compound  space group  theory  remark  result
Bi3 Ge1 S7 Sb1  P3m1, #156  HSEsol  -  theoretical smallest direct gap 0.941 eV
Zn2SeTe  P2  Stillinger-Weber (force field)  doubtful: it relaxed to a cell whose proportions differ from the given one's by over 8%  shear modulus (Hill average) 24.75 GPa; Young's modulus (Hill average) 68.19 GPa